Relaxed structures from a DFT study of Au on Al's site at the Al core of the 90° Shockley partial in AlSb (F-43m)

They can include metastable forms and reference structures, such as a clean host or a free molecule. Learned potentials proposed many of the starting structures, and made any amorphous part.

The defect in the dipole's cell (Al287AuSb288), relaxed in r2SCAN:
576
Lattice="21.3824 -21.4636 0.0156 23.9224 21.4636 -0.0279 0 0 17.4789" pbc="T T T"
Sb 17.078 -14.744 0.01
Al 19.609 -13.849 0.011
Sb 11.961 -11.179 0.023
Sb 19.567 -11.168 0.009
Al 22.095 -10.28 0.007
Sb 22.125 -7.6 0.009
Sb 29.622 -7.612 0.004
Al 9.367 -6.687 0.017
Al 24.65 -6.704 0.006
Al 32.133 -6.749 0.025
Sb 32.192 -4.071 0.025
Sb 9.28 -4.014 0.023
Sb 24.774 -4.022 0.005
Al 4.191 -3.12 0.011
Al 19.771 -3.12 -0.003
Al 27.3 -3.114 -0.002
Sb 3.865 -0.443 0.033
Sb 8.345 3.122 0.006
Sb 23.015 3.122 -0.001
Sb 38.596 3.091 0.012
Sb 15.641 3.281 0
Al 25.553 4.035 -0.001
Al 41.123 4.041 -0.012
Al 18.128 4.092 0.014
Sb 33.328 6.649 0.037
Sb 18.208 6.747 0.015
Sb 25.682 6.71 0.003
Al 13.223 7.624 -0.009
Al 20.707 7.622 0.006
Al 28.219 7.595 0.008
Al 35.874 7.577 0.003
Sb 13.218 10.273 -0.004
Sb 20.732 10.289 0.009
Sb 28.262 10.276 0.003
Al 15.723 11.131 0.035
Al 23.234 11.192 -0.001
Al 30.795 11.166 0.016
Sb 30.768 13.849 -0.001
Sb 23.196 13.868 -0.007
Al 18.188 14.678 -0.007
Al 25.707 14.765 -0.01
Sb 25.596 17.443 -0.022
Al 20.553 18.317 -0.02
Al 8.687 0.437 0.111
Al 33.303 3.946 0.091
Sb 15.696 13.79 0.079
Al 34.714 -3.275 0.217
Al 15.066 0.698 0.324
Sb 35.249 -0.664 0.737
Al 12.727 0.683 1.449
Sb 37.898 -0.66 1.932
Sb 13.334 -3.916 2.037
Al 13.268 -6.612 2.126
Sb 31.333 -0.498 2.132
Al 26.451 0.465 2.107
Al 42.82 0.478 2.137
Sb 11.945 3.196 2.082
Al 7.076 4.083 2.139
Al 9.476 7.654 2.136
Sb 23.967 21.008 2.14
Sb 18.503 -18.32 2.188
Al 21.02 -17.42 2.189
Sb 20.885 -14.747 2.19
Sb 28.372 -14.72 2.173
Al 15.762 -13.886 2.195
Al 23.4 -13.858 2.186
Sb 15.752 -11.182 2.186
Sb 23.35 -11.182 2.188
Sb 30.828 -11.16 2.178
Al 18.294 -10.275 2.195
Al 25.86 -10.285 2.186
Al 33.348 -10.347 2.191
Al 10.696 -10.239 2.212
Sb 33.337 -7.7 2.193
Sb 18.327 -7.584 2.197
Sb 25.881 -7.61 2.188
Sb 10.711 -7.528 2.198
Al 20.872 -6.7 2.194
Al 28.391 -6.719 2.184
Sb 5.494 -4.003 2.207
Sb 20.998 -4.017 2.196
Sb 28.486 -4.041 2.184
Al 38.261 -3.302 2.191
Al 30.997 -3.174 2.204
Al 15.967 -3.065 2.164
Al 23.544 -3.114 2.185
Al 8.019 -3.05 2.237
Sb 16.537 -0.443 2.244
Sb 23.886 -0.445 2.161
Al 19.029 0.445 2.219
Sb 4.617 3.116 2.182
Sb 19.297 3.119 2.195
Sb 26.829 3.128 2.172
Al 37.19 3.895 2.195
Al 21.804 4.027 2.193
Al 29.409 3.998 2.182
Al 14.392 4.161 2.159
Sb 37.139 6.613 2.179
Sb 21.928 6.702 2.191
Sb 29.503 6.686 2.185
Sb 14.458 6.804 2.193
Al 16.968 7.616 2.199
Al 24.439 7.613 2.19
Al 32.06 7.56 2.231
Sb 16.979 10.272 2.214
Sb 24.483 10.292 2.187
Sb 32.092 10.267 2.2
Al 19.475 11.165 2.194
Al 27.004 11.191 2.186
Sb 19.435 13.834 2.192
Sb 26.98 13.872 2.18
Al 21.927 14.745 2.179
Al 29.504 14.779 2.185
Sb 21.809 17.42 2.165
Al 24.299 18.333 2.159
Al 35.832 -6.852 2.305
Al 5.094 0.458 2.25
Sb 34.537 3.037 2.326
Sb 35.795 -4.2 2.431
Sb 7.67 -0.381 2.415
Al 33.784 0.459 2.659
Sb 12.796 -0.41 3.949
Al 38.921 0.459 4.232
Sb 14.512 -7.532 4.345
Al 12.171 -3.004 4.265
Sb 27.568 -0.452 4.336
Sb 41.513 -0.455 4.267
Al 30.079 0.462 4.261
Sb 15.559 3.117 4.319
Al 41.122 4.031 4.34
Al 10.742 4.135 4.28
Sb 10.724 6.79 4.304
Sb 25.563 17.419 4.349
Al 20.554 18.338 4.343
Sb 22.262 -18.334 4.379
Al 24.762 -17.431 4.38
Sb 17.078 -14.754 4.374
Sb 24.635 -14.761 4.377
Al 19.61 -13.857 4.375
Al 27.134 -13.864 4.372
Sb 11.963 -11.192 4.387
Sb 19.57 -11.176 4.374
Sb 27.079 -11.198 4.374
Al 22.098 -10.287 4.374
Al 29.578 -10.315 4.365
Al 14.492 -10.239 4.368
Sb 29.57 -7.663 4.372
Sb 22.127 -7.607 4.374
Al 32.091 -6.887 4.377
Al 17.071 -6.658 4.386
Al 24.649 -6.708 4.372
Al 9.456 -6.547 4.385
Sb 32.086 -4.252 4.367
Sb 39.489 -4.097 4.404
Sb 17.168 -3.969 4.396
Sb 24.766 -4.029 4.369
Sb 9.488 -3.815 4.385
Al 4.146 -3.137 4.377
Al 19.756 -3.106 4.385
Al 27.287 -3.125 4.364
Sb 3.765 -0.468 4.366
Al 15.284 0.431 4.414
Al 1.25 0.461 4.35
Al 22.699 0.455 4.393
Sb 23.042 3.123 4.373
Sb 30.659 3.093 4.395
Sb 38.576 3.117 4.359
Sb 8.247 3.266 4.355
Al 18.058 4.011 4.371
Al 25.577 4.034 4.363
Sb 33.323 6.637 4.443
Sb 18.172 6.686 4.38
Sb 25.703 6.715 4.367
Al 20.676 7.584 4.374
Al 28.239 7.613 4.367
Al 35.875 7.56 4.373
Al 13.219 7.653 4.371
Sb 13.21 10.301 4.378
Sb 20.713 10.256 4.373
Sb 28.293 10.304 4.366
Al 15.73 11.114 4.406
Al 23.215 11.17 4.371
Al 30.829 11.22 4.375
Sb 15.715 13.764 4.449
Sb 23.178 13.846 4.365
Sb 30.841 13.925 4.362
Al 18.188 14.696 4.386
Al 25.686 14.745 4.36
Sb 20.144 -0.445 4.455
Al 33.288 3.932 4.511
Al 34.507 -3.3 4.608
Al 8.818 0.672 4.664
Sb 34 -0.679 5.146
Al 11.176 0.663 5.735
Sb 31.34 -0.668 6.312
Sb 11.916 3.166 6.439
Sb 15.776 -11.156 6.549
Sb 30.831 -11.171 6.547
Al 13.26 -6.604 6.545
Sb 13.316 -3.898 6.537
Al 30.95 -3.299 6.54
Al 7.983 -3.07 6.544
Sb 37.908 -0.507 6.468
Al 26.432 0.481 6.55
Al 42.786 0.463 6.467
Al 14.407 4.043 6.511
Sb 14.438 6.712 6.535
Al 9.484 7.635 6.5
Al 27 11.174 6.55
Sb 26.968 13.853 6.542
Al 21.923 14.746 6.547
Al 29.492 14.754 6.539
Sb 21.806 17.426 6.533
Al 24.297 18.338 6.532
Sb 23.963 21.016 6.512
Sb 18.476 -18.331 6.561
Al 21 -17.432 6.568
Sb 20.871 -14.756 6.567
Sb 28.37 -14.718 6.574
Al 23.389 -13.868 6.568
Al 15.807 -13.843 6.561
Sb 23.337 -11.191 6.565
Al 18.314 -10.266 6.56
Al 25.848 -10.299 6.562
Al 33.341 -10.322 6.577
Al 10.698 -10.244 6.569
Sb 33.333 -7.671 6.587
Sb 18.346 -7.585 6.558
Sb 25.86 -7.627 6.562
Sb 10.71 -7.533 6.564
Al 28.37 -6.755 6.56
Al 35.84 -6.845 6.642
Al 20.887 -6.701 6.561
Sb 28.435 -4.09 6.559
Sb 5.469 -4.035 6.55
Sb 21.014 -4.024 6.561
Al 38.224 -3.189 6.566
Al 23.557 -3.119 6.56
Al 15.924 -3.038 6.602
Sb 7.374 -0.451 6.619
Sb 23.903 -0.453 6.582
Al 4.892 0.447 6.584
Al 18.828 0.452 6.627
Sb 4.607 3.124 6.553
Sb 19.273 3.11 6.559
Sb 26.81 3.141 6.56
Al 21.793 4.013 6.553
Al 29.374 4.03 6.555
Al 37.287 4.017 6.58
Al 7.075 4.086 6.565
Sb 21.92 6.692 6.557
Sb 29.49 6.711 6.561
Sb 37.199 6.7 6.555
Al 16.943 7.581 6.565
Al 24.436 7.599 6.552
Al 32.042 7.592 6.598
Sb 16.967 10.244 6.588
Sb 24.479 10.278 6.553
Sb 32.086 10.289 6.567
Al 19.468 11.136 6.559
Sb 19.441 13.802 6.556
Sb 35.808 -4.192 6.719
Sb 34.745 3.089 6.7
Sb 16.226 -0.368 6.767
Al 35.476 0.503 7.02
Sb 11.123 -0.456 8.21
Al 11.798 -3.039 8.618
Al 39.157 0.448 8.604
Al 30.344 0.458 8.617
Al 10.752 4.116 8.626
Sb 27.099 -11.168 8.75
Al 14.5 -10.263 8.737
Al 29.606 -10.28 8.733
Sb 14.537 -7.569 8.711
Sb 29.621 -7.612 8.744
Al 9.373 -6.682 8.749
Al 17.09 -6.685 8.748
Al 24.649 -6.704 8.75
Sb 39.479 -4.127 8.725
Sb 9.283 -4.005 8.74
Sb 17.209 -4.005 8.75
Sb 24.774 -4.022 8.749
Al 4.178 -3.123 8.746
Al 27.3 -3.113 8.74
Sb 27.749 -0.451 8.667
Sb 41.663 -0.467 8.687
Al 22.647 0.457 8.747
Sb 8.32 3.107 8.707
Sb 23.013 3.121 8.749
Sb 30.694 3.114 8.713
Sb 15.639 3.268 8.731
Al 25.552 4.034 8.744
Al 41.122 4.04 8.732
Al 18.129 4.084 8.745
Sb 25.682 6.71 8.744
Sb 10.716 6.768 8.678
Al 13.222 7.611 8.715
Al 20.702 7.616 8.743
Al 28.219 7.596 8.748
Al 35.875 7.574 8.74
Sb 13.215 10.262 8.727
Sb 20.727 10.283 8.748
Sb 28.264 10.277 8.742
Al 23.23 11.186 8.737
Sb 23.19 13.863 8.733
Sb 30.772 13.854 8.732
Al 18.186 14.675 8.732
Al 25.701 14.759 8.728
Sb 25.585 17.436 8.716
Al 20.551 18.315 8.722
Sb 22.269 -18.338 8.755
Al 24.774 -17.439 8.761
Sb 24.649 -14.762 8.753
Sb 17.078 -14.745 8.753
Al 19.609 -13.849 8.754
Al 27.142 -13.837 8.758
Sb 11.962 -11.181 8.758
Sb 19.567 -11.168 8.752
Al 22.095 -10.28 8.751
Sb 22.125 -7.6 8.753
Al 32.132 -6.749 8.764
Sb 32.192 -4.071 8.764
Al 19.775 -3.123 8.751
Sb 3.809 -0.453 8.831
Sb 20.104 -0.457 8.78
Al 8.66 0.419 8.757
Al 1.252 0.454 8.765
Sb 38.595 3.089 8.753
Al 33.303 3.946 8.83
Sb 33.328 6.649 8.775
Sb 18.202 6.739 8.751
Al 15.72 11.124 8.771
Al 30.798 11.169 8.754
Sb 15.693 13.784 8.816
Al 34.714 -3.275 8.955
Al 15.077 0.682 9.023
Sb 35.25 -0.665 9.474
Al 12.675 0.719 9.998
Sb 37.896 -0.662 10.672
Sb 13.302 -3.891 10.773
Sb 11.954 3.207 10.79
Sb 18.501 -18.32 10.934
Al 21.018 -17.42 10.938
Sb 28.394 -14.758 10.923
Sb 20.884 -14.747 10.935
Al 15.76 -13.887 10.937
Al 23.399 -13.858 10.934
Sb 15.751 -11.184 10.932
Sb 23.35 -11.182 10.931
Sb 30.832 -11.176 10.911
Al 33.35 -10.353 10.925
Al 18.293 -10.277 10.938
Al 25.86 -10.284 10.935
Al 10.697 -10.245 10.946
Sb 33.337 -7.705 10.929
Sb 18.328 -7.587 10.946
Sb 25.883 -7.61 10.931
Sb 10.709 -7.536 10.93
Al 20.873 -6.702 10.939
Al 28.392 -6.721 10.926
Al 13.258 -6.601 10.862
Sb 5.49 -4.007 10.936
Sb 20.999 -4.021 10.947
Sb 28.489 -4.043 10.923
Al 38.26 -3.304 10.931
Al 31 -3.176 10.944
Al 15.937 -3.065 10.913
Al 23.544 -3.116 10.93
Sb 31.337 -0.499 10.87
Sb 23.89 -0.447 10.917
Al 26.454 0.465 10.853
Al 42.809 0.477 10.892
Sb 4.654 3.112 10.928
Sb 19.268 3.114 10.943
Sb 26.828 3.128 10.916
Al 37.188 3.896 10.935
Al 7.135 4.033 10.899
Al 21.784 4.019 10.937
Al 29.409 3.997 10.923
Al 14.396 4.175 10.88
Sb 37.138 6.614 10.919
Sb 21.917 6.696 10.931
Sb 29.502 6.685 10.926
Sb 14.453 6.814 10.925
Al 9.49 7.635 10.87
Al 16.967 7.616 10.936
Al 24.431 7.609 10.929
Sb 24.479 10.288 10.926
Sb 32.091 10.264 10.939
Al 19.474 11.164 10.933
Al 27.001 11.188 10.924
Sb 19.434 13.832 10.931
Sb 26.978 13.87 10.916
Al 21.926 14.743 10.92
Al 29.504 14.774 10.919
Sb 21.808 17.417 10.907
Al 24.299 18.33 10.902
Sb 23.95 21.003 10.911
Al 35.831 -6.854 11.043
Al 8.021 -3.077 10.958
Al 18.931 0.445 10.997
Al 5.142 0.456 10.992
Al 32.059 7.559 10.969
Sb 16.978 10.271 10.951
Sb 7.765 -0.398 11.123
Sb 16.395 -0.425 11.06
Sb 34.537 3.037 11.065
Sb 35.794 -4.202 11.169
Al 33.787 0.458 11.398
Sb 12.405 -0.388 12.497
Al 12.061 -3.018 12.994
Sb 41.501 -0.457 13.014
Al 30.087 0.462 12.999
Al 38.912 0.459 12.974
Sb 10.74 6.785 13.041
Sb 22.282 -18.333 13.118
Al 24.786 -17.435 13.12
Sb 17.075 -14.755 13.115
Sb 24.647 -14.765 13.117
Al 19.607 -13.858 13.116
Al 27.152 -13.88 13.114
Sb 11.961 -11.19 13.127
Sb 19.569 -11.179 13.115
Sb 27.088 -11.211 13.113
Al 22.097 -10.289 13.115
Al 29.586 -10.325 13.101
Al 14.486 -10.229 13.106
Sb 29.574 -7.671 13.109
Sb 22.13 -7.611 13.115
Sb 14.501 -7.517 13.084
Al 32.094 -6.891 13.115
Al 17.064 -6.653 13.127
Al 24.65 -6.707 13.112
Al 9.44 -6.595 13.122
Sb 32.087 -4.255 13.105
Sb 39.488 -4.097 13.144
Sb 17.148 -3.964 13.141
Sb 24.772 -4.031 13.109
Sb 9.441 -3.88 13.115
Al 4.163 -3.139 13.118
Al 19.74 -3.106 13.126
Al 27.292 -3.127 13.104
Sb 3.817 -0.467 13.11
Sb 27.58 -0.454 13.074
Al 1.284 0.464 13.092
Al 22.673 0.455 13.132
Sb 15.499 3.146 13.075
Sb 23.029 3.121 13.114
Sb 30.662 3.093 13.134
Sb 38.571 3.117 13.1
Sb 8.38 3.185 13.096
Al 18.023 4.005 13.115
Al 25.568 4.03 13.102
Al 41.117 4.031 13.082
Al 10.846 4.132 13.061
Sb 18.158 6.682 13.122
Sb 25.696 6.711 13.107
Al 20.666 7.58 13.113
Al 28.233 7.607 13.106
Al 35.874 7.562 13.112
Al 13.227 7.662 13.114
Sb 13.214 10.308 13.116
Sb 20.711 10.254 13.112
Sb 28.285 10.296 13.105
Al 15.734 11.118 13.145
Al 23.214 11.169 13.11
Al 30.821 11.206 13.114
Sb 23.182 13.847 13.104
Sb 30.825 13.907 13.1
Al 18.189 14.698 13.126
Al 25.691 14.747 13.099
Sb 25.574 17.422 13.088
Al 20.554 18.338 13.084
Sb 20.105 -0.443 13.199
Al 14.988 0.494 13.166
Sb 33.323 6.638 13.182
Sb 15.716 13.766 13.187
Al 34.508 -3.301 13.347
Al 9.075 0.592 13.328
Al 33.289 3.933 13.25
Sb 34.003 -0.68 13.885
Au 11.228 0.565 14.656
Sb 31.344 -0.669 15.052
Sb 37.902 -0.508 15.21
Al 42.792 0.465 15.201
Sb 11.941 3.166 15.237
Al 9.502 7.628 15.242
Sb 23.974 21.017 15.239
Sb 18.479 -18.331 15.296
Al 21.004 -17.433 15.299
Sb 20.873 -14.757 15.303
Sb 28.399 -14.755 15.299
Al 23.391 -13.87 15.302
Al 15.803 -13.84 15.3
Sb 15.772 -11.152 15.285
Sb 23.339 -11.193 15.302
Sb 30.837 -11.176 15.285
Al 18.311 -10.267 15.298
Al 25.85 -10.299 15.293
Al 33.344 -10.322 15.319
Al 10.697 -10.247 15.312
Sb 33.334 -7.672 15.327
Sb 18.345 -7.586 15.293
Sb 25.863 -7.628 15.299
Sb 10.704 -7.538 15.309
Al 28.373 -6.759 15.297
Al 20.886 -6.703 15.297
Al 13.243 -6.577 15.278
Sb 28.439 -4.093 15.297
Sb 5.486 -4.024 15.297
Sb 21.013 -4.027 15.293
Sb 13.264 -3.861 15.271
Al 30.952 -3.3 15.279
Al 38.223 -3.189 15.306
Al 8.015 -3.089 15.295
Al 23.556 -3.121 15.295
Al 15.879 -3.019 15.333
Sb 23.911 -0.456 15.302
Sb 7.574 -0.43 15.327
Al 5.027 0.46 15.281
Al 18.745 0.459 15.345
Al 26.437 0.48 15.28
Sb 4.653 3.125 15.283
Sb 19.248 3.11 15.298
Sb 26.81 3.141 15.295
Al 7.144 4.035 15.298
Al 21.776 4.011 15.29
Al 29.374 4.029 15.293
Al 37.284 4.019 15.32
Al 14.386 4.096 15.286
Sb 21.914 6.691 15.296
Sb 29.489 6.709 15.3
Sb 37.197 6.702 15.296
Sb 14.451 6.754 15.287
Al 16.953 7.603 15.311
Al 24.431 7.599 15.291
Al 32.041 7.59 15.338
Sb 16.976 10.262 15.329
Sb 24.479 10.279 15.292
Sb 32.084 10.286 15.307
Al 19.477 11.146 15.299
Al 27.001 11.176 15.29
Sb 19.447 13.811 15.296
Sb 26.974 13.859 15.282
Al 21.929 14.752 15.286
Al 29.499 14.759 15.283
Sb 21.813 17.43 15.271
Al 24.307 18.34 15.271
Al 35.841 -6.845 15.382
Sb 34.743 3.089 15.44
Sb 35.807 -4.192 15.459
Sb 16.099 -0.337 15.471
Al 35.472 0.503 15.761
Sb 11.133 -0.471 17.182
Al 39.158 0.45 17.34
Sb 14.531 -7.56 17.438
Al 11.79 -3.041 17.414
Sb 27.749 -0.452 17.402
Sb 41.664 -0.465 17.418
Al 30.344 0.458 17.355
Al 10.782 4.14 17.386
Sb 10.716 6.788 17.44
Sb 22.274 -18.338 17.48
Al 24.778 -17.44 17.481
Sb 24.653 -14.762 17.482
Al 27.147 -13.837 17.467
Sb 27.101 -11.168 17.476
Al 14.498 -10.255 17.471
Al 29.607 -10.28 17.469
Al 17.085 -6.68 17.475
Sb 39.481 -4.124 17.463
Sb 17.202 -4 17.462
Sb 20.115 -0.456 17.456
Al 1.29 0.457 17.47
Al 22.654 0.458 17.455
Sb 30.694 3.114 17.451
